Calculated properties

Co$_{2}$AgCu$_{2}$ [R3m], lithium-on-copper substitution (next to 6 Co and 6 Cu), site fraction 1/14; DFT-r2SCAN; density of states within about 0.4 eV of the Fermi energy: 0.543 states/eV per atom; spin polarization ratio near the Fermi energy: -51.86 %; M$_{tot}$ per cell: 25.88 μ_B; maximum spin magnetic moment on a single atom: 1.986 μ_B
Pd$_{2}$Ge [I4/mmm], gallium-on-germanium substitution, site fraction 1/8; r2SCAN-L; density of states within about 0.4 eV of the Fermi energy: 0.436 states/eV per atom
Au$_{7}$Sb$_{3}$ [P-1], neutral gold vacancy (site 1 of 4), 30 atoms/cell; rev-vdW-DF2; density of states within about 0.4 eV of the Fermi energy: 0.386 states/eV per atom
RuCu$_{8}$Al$_{3}$ [P3m1], gold-on-copper substitution (site 1 of 8), with 3.12% gold; vdW-DF3-opt2; density of states within about 0.4 eV of the Fermi energy: 0.373 states/eV per atom
Ti2Al5 [I4/mmm], neutral Ti vacancy, 35-atom cell; OFR2; density of states within about 0.4 eV of the Fermi energy: 0.656 states/eV per atom
ScRu$_{2}$RhGa$_{4}$ [R-3m], tin-on-gallium substitution (next to 6 Ga, 1 Rh, 4 Ru and 3 Sc), site fraction 1/16; r2SCAN-L; density of states within about 0.4 eV of the Fermi energy: 0.380 states/eV per atom
Mn2PdN [C2/m], O substituting for N, 1 in 8; DFT-PBEsol; density of states within about 0.4 eV of the Fermi energy: 0.684 states/eV per atom; spin polarization ratio near the Fermi energy: 0.78 %; M$_{tot}$ per cell: 0.956 μ_B; maximum spin magnetic moment on a single atom: 2.895 μ_B
CrNiGe [Cmcm]; DFT-HSE06; density of states within about 0.4 eV of the Fermi energy: 0.302 states/eV per atom; maximum spin magnetic moment on a single atom: 3.367 μ_B
Y2Cu4GaAl3 [P-4m2], neutral Ga-on-Y antisite, 30-atom cell; DFT-r2SCAN; density of states within about 0.4 eV of the Fermi energy: 0.406 states/eV per atom
Cs$_{2}$HgF$_{6}$ [Fm-3m], neutral fluorine vacancy, 36 atoms/cell; DFT-HSE06 (remark: doubtful: the run may have ended in a false, metastable or unconverged electronic or spin state); density of states within about 0.4 eV of the Fermi energy: 0.534 states/eV per atom
Ba$_{2}$Pd$_{4}$Zn$_{3}$Ga [P-4m2], neutral zinc vacancy (4-fold site), 30 atoms/cell; DFT-PBEsol; density of states within about 0.4 eV of the Fermi energy: 0.433 states/eV per atom
PtAu2Cu3 [C2/m], neutral Pt-on-Au antisite (site 2 of 3), 36-atom cell; DFT-r2SCAN; density of states within about 0.4 eV of the Fermi energy: 0.296 states/eV per atom